DFT results

Task: estimate the DFT-r2SCAN result for diffusion of the Si self-interstitial along the (103)[010] symmetric tilt grain boundary in C11b WSi2 (remark: not checked against measurements).
Answer: defect segregation energy, E_seg, from the WSi2 bulk to the boundary (negative for attraction) -1.06 eV

Q: What does RPBE give for diffusion of the pair of substitutional Cl and a vacancy on Si sites along the coincidence interface of tetragonal WSi2(110) with Ti-terminated TiN(111) (4:9 supercell match, relative rotation 0.2°, with the strain (1.2% and 0.4%) applied to TiN) (remark: the same calculation in r2SCAN missed its lab check; an idealized interface)?
A: The defect segregation energy, E_seg, from the WSi2 bulk to the boundary (negative for attraction) is -2.21 eV.